α-CdSO₄, (001) biaxial strain, ε = +3% by PBE → strain energy 7.899 meV per atom, half-trace of the in-plane stress tensor (compression negative) 3.123 GPa
Pb2ZrSnO6 (P4/mmm) by PBEsol → frequency of the lowest Γ-point optical mode (negative values denote imaginary frequencies) -119.7 cm^-1
TiTaCo₈Cu₂ intermetallic (R3m), ε_[0001] = -3%, uniaxial by EAM (force field) → strain energy 7.208 meV per atom, uniaxial stress (tension positive) -6.163 GPa
tungsten chromium silicide WCrSi₄ (Cmmm), (001) biaxial strain, ε = +0.8% by PET-OMAD-S (machine-learned potential) → volume per atom 12.8 A^3/atom